First-principles data

amorphous Ga-Zn-O with Ga:Zn = 5:1, O atom (bonded to 3 Ga; 2.52 Å from the defect) at an O vacancy holding two H (charge 0; as two H on metals; the missing O was bonded to 3 Ga; nearest metals Ga at 1.7 Å, Ga at 1.9 Å, Ga at 2.3 Å, Ga at 3.3 Å and Ga at 3.4 Å) | r²SCAN (remark: not checked against measurements; a learned potential made the glass; with the core hole its sign may differ) | initial-state O 1s binding energy relative to the average for oxygen in the defect-free film: -0.18 eV | initial-state chemical shift of the O 1s XPS binding energy from the same atom's defect-free value: -0.16 eV